DFT results

Calculations on a neutral vacancy on the iron sublattice (next to 4 Al and 4 Fe) in Fe$_3$Al (space group Fm$\bar{3}$m, no. 225) (32-atom cell) with DFT (PBE) yield an average outward displacement of the defect's nearest neighbors of -0.093 Å and a displacement d$_{max}$ of the most displaced host atom of 0.190 Å.
With DFT (PBE), we obtain for a neutral Ir interstitial in IrPtSi2 (space group P21/m) (32-atom cell, from the pure elements) a defect formation energy of 2.39 eV.
With DFT-LDA, we obtain for a (0001)-oriented hexagonal Na$_3$Bi surface (space group P6$_3$/mmc, no. 194) (4.8 Å film) an E$_{vac}$ − E$_{CBM}$ of 2.19 eV.
With PET-OMat-S (machine-learned potential), we obtain for Ni2GeSi (space group P21) an incompressibility of 144 GPa.